Compound  Case  Theory  Remark  Result
hydrogen-covered silicon (001)-2×1 surface with a single subsurface carbon atom immediately under the reacting site  reaction BH3(g) + H* → BH2* + H2(g) (exchange with a surface group; the two bonds swap partners) at a surface Si atom, A = 2.36 nm² per surface cell  RPBE//r2SCAN+rVV10  not checked against measurements; a barrierless path may exist; a higher saddle may lie on the way; the saddle covers only a later part of the step; the saddle covers only part of the step; the saddle may be that of another motion  barrier for the back reaction of the adsorbed products 0.17 eV
amorphous SiO2 with 2.1 OSiMe3 and 2.1 OH per nm²  etch step (*O)3Si(OSi(CH3)3) + HCl(g) → (*O)3SiCl + Si(CH3)3(OH)(g) (HCl replacing OSi(CH3)3), at the Si that starts bonded to O at 1.59, O at 1.61, O at 1.65 and O at 1.65 Å, whose 1.59 Å bond breaks, 1.45 nm² cell  r2SCAN+rVV10  this method missed its lab check on barriers; a higher saddle may lie on the way; one patch of a glass that a learned potential made; one site of one small amorphous model; the saddle covers only a later part of the step; the saddle covers only part of the step  transition-state energy relative to the adsorbed products 0.83 eV
regular Si-Si bond site near the interface in model 2 of the SiO2/Si(001) stack  1.9 Å into the Si from interface 1, total charge 0, reaction: Si-Si + NH3 → Si-NH2 + H-Si  DFT-HSE06  one path at one site in one model; an end point may not be fully relaxed; more than one step, with one saddle converged; not checked against measurements  barrier height for the reverse reaction 2.00 eV
(110)-oriented silicon in which every top surface atom carries one H atom  etch step (*Si)Si(OH)3 + H2O(g) → *SiH + Si(OH)4(g) (H2O breaking the last Si-Si back bond; once the site has reacted with 2 H2O), simulation cell of 1.25 nm²  r2SCAN+rVV10  this method missed its lab check on barriers; may include the relief of strain in an etched pit  transition-state energy relative to the adsorbed products 3.51 eV
hydroxylated hexagonal La2O3(0001), with 10.0 OH per nm²  etch step *La + *OH + HF(g) → *La-F + H2O(g) (HF turning OH into H2O), 1.20 nm² cell  HSE06-D3(BJ)//r2SCAN+rVV10  not checked against measurements; a higher saddle may lie on the way; the saddle covers only a later part of the step; the saddle covers only part of the step; the surface has many forms, and lower ones may exist; the surface is metastable, as it has a lower form  transition-state energy relative to the adsorbed products 0.07 eV
hydroxylated α-Al2O3(0001), with 15.3 bridging OH per nm²  reaction O-AlMe(OiPr)* + O3 → O-Al(OiPr)(OOOMe)* (oxidant's insertion; following O-H* + AlMe2(OiPr) → O-AlMe(OiPr)* + CH4; the grafted Al is bonded to one O and one OH of the surface), 1.37 nm² cell  rev-vdW-DF2//r2SCAN+rVV10  not checked against measurements; a barrierless path may exist; a higher saddle may lie on the way; a lower path may exist; its electronic state is in doubt; one determinant describes ozone poorly; the saddle covers only a later part of the step; the saddle covers only part of the step; the saddle may be that of another motion  activation energy for the back reaction 2.33 eV
β-Si3N4(10-10) with 4.5 × 10¹⁴ NH2/cm² and 4.5 × 10¹⁴ NH/cm²  etch step (*N)3Si(NH2) + HCl(g) → (*N)2SiCl(NH2) + *NH (HCl breaking the Si-N back bond), simulation cell of 1.32 nm²  HSE06-D3(BJ)//r2SCAN+rVV10 with a CCSD(T) cluster correction  r2SCAN+rVV10 missed its lab check on barriers; a higher saddle may lie on the way; the saddle covers only a later part of the step; the saddle covers only part of the step  energy barrier for the reverse reaction 0.36 eV
dangling bond of N3≡Ga• type near the Al0.25Ga0.75N(0001)/Al2O3 interface  0.9 Å into the Al0.25Ga0.75N from interface 1, the Ga face, (0001), of Al0.25Ga0.75N against Al2O3, total charge 0, reaction: among the atoms of Ga-F + H2O, a step that breaks Ga-F, O-Al, Al-F and O-H and forms O-H, Al-O and Al-F  RPBE  one path at one site in one model; a more direct path may be much lower; not checked against measurements  barrier height for the reverse reaction 1.05 eV
amorphous InGaZnO4 with 6.9 OH per nm²  etch step *Zn + *OH + HF(g) + NH3(g) → *Zn-F + H2O(g) + NH3(g) (HF turning OH into H2O, with NH3 as the proton's relay, with its F going to Zn), 1.16 nm² cell  RPBE//r2SCAN+rVV10  not checked against measurements; a higher saddle may lie on the way; one patch of a glass that a learned potential made; the product is barely a minimum; the saddle covers only a later part of the step; the saddle covers only part of the step; the surface is metastable, as it has a lower form  ETS − E_products(ads) 0.01 eV
adsorbate-free InAs(110)  etch step COF2(g) → COF (on 1 As) + F (on 1 In) (COF2 breaking its C-F bond), surface area of 1.57 nm² per cell  ωB97M-V//r2SCAN+rVV10  not checked against measurements; a higher saddle may lie on the way; the path starts from an adduct; the saddle covers only a later part of the step; the saddle covers only part of the step  energy barrier for the back reaction 1.20 eV
unsaturated bond on a Si atom bonded to three C atoms, close to the interface of SiO2 on 4H-SiC(11-20)  0.8 Å into the 4H-SiC from interface 1, total charge 0, reaction: Si-H + H2O → Si-OH + H2  RPBE  one path at one site in one model; more than one step, with one saddle converged; the products have a lower arrangement; not checked against measurements  barrier height for the reverse reaction 0.30 eV
a regular Ge-Ge bond near the interface of nitrided GeO2 on Ge(001)  1.1 Å into the Ge from interface 2, total charge 0, reaction: among the atoms of Ge-Ge + NH3, a step that breaks Ge-N, Ge-Ge and N-H and forms Ge-H, Ge-H, Ge-O and Ge-N  RPBE  one path at one site in one model; a more direct path may be much lower; an end point may not be fully relaxed; more than one step, with one saddle converged; not checked against measurements  barrier height for the reverse reaction 0.87 eV